Calculations on ordered YAs0.5Sb0.5 in P3m1 with MACE-MPA-0 (machine-learned potential) yield an elastic constant C44 of 50.99 GPa, a Poisson's ratio (Voigt–Reuss–Hill average) of 0.241, an isotropic aggregate V_P of 4.625 km/s, an isotropic aggregate V_S of 2.700 km/s and an elastic-constant Debye temperature T_D of 294.4 K.

Calculations on PbFe6Si in R-3m with PBEsol+DMFT yield a calculated band-gap energy of 0.0 eV.

Calculations on Zn2AgMgSe4 in Ama2 with r²SCAN yield an atomic volume of 24 A^3/atom.

With PET-OMat-S (machine-learned potential), we obtain for HgMg3S3Te in R3m (on the lattice of HgCd3S3Te) a bulk modulus of 31 GPa.

With MN12-SX, we obtain for Ba4Sb2S in I4/mmm an electron band mass of 0.38 mₑ.

Calculations on CoMnF6 in R-3 with MACE-MPA-0 (machine-learned potential) (remark: not the ground state; without LO-TO splitting) yield a highest-frequency Γ mode without LO–TO splitting of 524 1/cm.

With r²SCAN, we obtain for Mo8Al in I4/mmm a bulk modulus of 247 GPa.

With SCAN, we obtain for ordered Ta0.5Nb0.5C in P-6m2 (at 10 GPa) a calculated band-gap energy of 0.0 eV.

Calculations on FeBi2F8 in C2/m with GGA-PBEsol yield an elastic-constant Debye temperature T_D of 272.8 K.

With HSE, we obtain for Ga2Cu2Eu in P4/nmm (remark: without LO-TO splitting) a highest-frequency Γ mode without LO–TO splitting of 197 1/cm.

With GGA-PBEsol, we obtain for CrPt2Cd in P4/mmm an isotropic aggregate V_P of 4.401 km/s, an isotropic aggregate V_S of 2.298 km/s and an elastic-constant Debye temperature T_D of 309.9 K.

With EAM (force field), we obtain for PdAg in P21/m a bulk modulus of 140 GPa.

Calculations on Tl2AgMnTe4 in I-42m with HSE12s yield a calculated band-gap energy of 0.0 eV.

Calculations on AlBrI2 in P-1 with PET-OMat-S+D3(BJ) (machine-learned potential) yield an atomic volume of 39 A^3/atom.

With rVV10, we obtain for C20F18 in C2 an E_form of -0.9 eV/atom.

Calculations on TiCaCl5 in C2/c with SevenNet-0 (machine-learned potential) (remark: without LO-TO splitting) yield a highest-frequency Γ mode without LO–TO splitting of 290 1/cm.

Calculations on PtFe2B2 in P4/mbm (on the lattice of Fe2NiB2) with PBEsol+SOC yield a DOS within ~0.2 eV of E_F of 0.820 states/eV per atom, a maximum local spin moment of 1.253 μ_B and a max. abs. orbital moment on a single atom of 0.016 μ_B.

With HSEsol, we obtain for Cu2Y2Te in P-6m2 a calculated band-gap energy of 0.0 eV.

With GGA-PBEsol, we obtain for Sn2Cu3NiCo2 in Pm (-0.5% uniaxial strain along [001]) a largest Co–ligand distance in the first coordination shell of 2.836 Å and a mean ε_trans of 0.169 %.

With GGA-PBEsol, we obtain for LaTeO in Cmce an E_form of -2.4 eV/atom.

With HSE06+D3(BJ), we obtain for C7H3F2As in P21/m a calculated band-gap energy of 2.9 eV.

With r²SCAN, we obtain for CoScNa2O4 in P2/m an E_form of -2.3 eV/atom.

With GGA-PBEsol, we obtain for Hf2Zr2RuRh3 in P1 a DOS within ~0.4 eV of E_F of 0.501 states/eV per atom and an E − E(Amm2 order, 40% unlike pairs) of 26.32 meV atom⁻¹.

Calculations on ordered Mg3Ga0.5Al0.5 in P4/mmm with SevenNet-l3i5 (machine-learned potential) yield a Hill shear modulus of 8.81 GPa, a polycrystalline Young's modulus (Hill) of 24.70 GPa, an elastic constant C11 of 56.28 GPa, an elastic constant C12 of 34.06 GPa, an elastic constant C13 of 34.34 GPa and an elastic constant C33 of 57.59 GPa.